First-principles data

PBEsol on HSE06 geometries gives Fe on Y's site in cubic Y2O3 in Ia-3 (charge -2, spin 3/2, on the Y site with 6 O at a mean 2.28 Å, about C1 symmetry, nucleus: Y with 6 O at 2.25 to 2.36 Å, 3.2 Å from the atom with the most spin, mean of 2 alike) (remark: hardly checked against measurements for such a metal; the isotropic part lacks core polarization) an isotropic ⁸⁹Y hyperfine coupling a of 3.79 MHz and an axial ⁸⁹Y hyperfine coupling b (A∥ = a + 2b) of 0.34 MHz.
DD-PBE0 on HSE06 geometries predicts that S on O's site next to Y on Hf's site in monoclinic HfO2 in P21/c (charge 0, spin 1/2, on the O site with 3 Hf at a mean 2.08 Å, about C1 symmetry, nucleus: Y with 6 O at 2.16 to 2.32 Å and 1 S at 2.90 Å, part of the defect, 2.9 Å from the atom with the most spin) (remark: this charge is never the stable one; the isotropic part lacks core polarization) has an isotropic ⁸⁹Y hyperfine coupling a of -4.56 MHz and an axial ⁸⁹Y hyperfine coupling b (A∥ = a + 2b) of -1.65 MHz.